Simulation summary

Crystal & Theory & Remark & Result \\
\hline
Mo gate on amorphous HfO₂ & r2SCAN & a learned potential made the glass; this method failed a lab check: effective work function on HfO₂ & effective work function 3.99 eV \\
AlSi₃ gate on amorphous HfO₂ & r2SCAN & a learned potential made the glass; this method failed a lab check: effective work function on HfO₂ & effective work function 3.43 eV \\
Os gate on amorphous HfO₂ & r2SCAN & a learned potential made the glass; this method failed a lab check: effective work function on HfO₂ & effective work function 4.40 eV \\
W₃Bi gate on amorphous Al₂O₃ & r2SCAN & a learned potential made the glass; this method failed a lab check: effective work function on HfO₂ & effective work function 4.14 eV \\
BeTi gate on amorphous HfSiO₄ & r2SCAN & a learned potential made the glass; this method failed a lab check: effective work function on HfO₂ & effective work function 3.84 eV \\
MgPd gate on amorphous ZrO₂ & r2SCAN & a learned potential made the glass; this method failed a lab check: effective work function on HfO₂ & effective work function 3.60 eV \\
AlZn gate on amorphous HfO₂ & r2SCAN & a learned potential made the glass; this method failed a lab check: effective work function on HfO₂ & effective work function 3.46 eV \\
Mo₃Hf gate on amorphous HfO₂ & r2SCAN & a learned potential made the glass; this method failed a lab check: effective work function on HfO₂ & effective work function 3.70 eV \\
HfIr on amorphous Al2O3 & r2SCAN & a learned potential made the glass; this method failed a lab check: effective work function on HfO₂ & effective work function 4.09 eV \\
V₃Bi gate on amorphous HfSiO₄ & r2SCAN & a learned potential made the glass; this method failed a lab check: effective work function on HfO₂ & effective work function 4.23 eV \\
Sn₃Re gate on amorphous ZrO₂ & r2SCAN & a learned potential made the glass; this method failed a lab check: effective work function on HfO₂ & effective work function 4.29 eV \\
Be3Ti on amorphous ZrO2 & r2SCAN & a learned potential made the glass; this method failed a lab check: effective work function on HfO₂ & effective work function 3.84 eV \\
Cu₃Tc gate on amorphous ZrO₂ & r2SCAN & a learned potential made the glass; this method failed a lab check: effective work function on HfO₂ & effective work function 4.10 eV \\
NiZr gate on amorphous Al₂O₃ & r2SCAN & a learned potential made the glass; this method failed a lab check: effective work function on HfO₂ & effective work function 3.75 eV \\
Pb3Ta on amorphous Al2O3 & r2SCAN & a learned potential made the glass; this method failed a lab check: effective work function on HfO₂ & effective work function 4.19 eV \\
In3Y on amorphous SiO2 & r2SCAN & a learned potential made the glass & effective work function 3.84 eV; vacuum WF of the gate electrode with the dielectric removed 3.64 eV; unrelaxed work of adhesion 0.675 J/m^2 \\
AlZr on amorphous HfO2 & r2SCAN & a learned potential made the glass; this method failed a lab check: effective work function on HfO₂ & effective work function 3.46 eV \\
Ni₃Pt gate on amorphous HfSiO₄ & r2SCAN & a learned potential made the glass; this method failed a lab check: effective work function on HfO₂ & effective work function 4.73 eV \\
Co₃Cd gate on amorphous ZrO₂ & r2SCAN & a learned potential made the glass; this method failed a lab check: effective work function on HfO₂ & effective work function 4.03 eV \\
Sr₃Co gate on amorphous HfSiO₄ & r2SCAN & a learned potential made the glass; this method failed a lab check: effective work function on HfO₂ & effective work function 3.56 eV \\
TiZr on amorphous SiO2 & r2SCAN & a learned potential made the glass & effective work function 3.71 eV; vacuum WF of the gate electrode with the dielectric removed 3.42 eV; unrelaxed work of adhesion 3.71 J/m^2 \\
CdRh gate on amorphous SiO₂ & r2SCAN & a learned potential made the glass & effective work function 3.88 eV; vacuum WF of the gate electrode with the dielectric removed 3.84 eV; unrelaxed work of adhesion 0.320 J/m^2 \\
In₃Bi gate on amorphous SiO₂ & r2SCAN & a learned potential made the glass & effective work function 4.05 eV; vacuum WF of the gate electrode with the dielectric removed 4.04 eV; unrelaxed work of adhesion 0.069 J/m^2 \\
NiW on amorphous Al2O3 & r2SCAN & a learned potential made the glass; this method failed a lab check: effective work function on HfO₂ & effective work function 4.20 eV \\